According to MACE-MPA-0 (machine-learned potential), Cr3Fe3Ge2 (P-6m2) has a formation energy of -0.01 eV per atom.

According to Stillinger-Weber (force field), trigonal ordered Cd0.2Zn0.8S (P3m1, #156) (biaxially strained by -1% in the (0001) plane) has a strain-induced change in total energy of 1.507 meV atom⁻¹ and a mean in-plane normal stress in the tension-positive convention of -1.135 GPa.

According to PBE+D4, anti-CdI2-type disilver oxide (+2% [11-20] uniaxial strain, lateral dimensions fixed) has a calculated band gap E_g of 0.00 eV. As measured, unstrained Ag2O (Pn-3m) has a band gap of 1.4 eV.

At the r²SCAN level, monoclinic AgCu2Al3 (P2/m, #10) (under +0.75% shear between [100] and [010]) shows a density of states N(E) averaged over approximately E_F ± 0.2 eV of 0.293 states/eV per atom, a strain-induced change in total energy of 0.100 meV atom⁻¹ and a shear stress of 0.268 GPa.

According to PBE, a nanosheet of WMoS2Se2 has a CBM depth below vacuum of 4.00 eV.

According to PET-OMat-S+D3(BJ) (machine-learned potential), trigonal ordered In0.25Ga0.75Se (P3m1, #156) has a formation energy of -0.52 eV per atom.

According to PBE, Li6NBr3 (I4/m) (-4.5% uniaxial strain along [100], other dimensions held) has a CBM effective mass of 0.35 m0.

At the PBEsol level, rhombohedral GaAlO3 (R32, #155) shows a lattice parameter a of 4.894 Å, a c lattice constant of 13.23 Å, a ρ_calc of 5.254 g/cc, a mean nearest-neighbour (NN) spacing of 1.897 Å, a shortest Al nearest-neighbour distance of 1.873 Å and a longest Al bond length in the first coordination shell of 1.982 Å.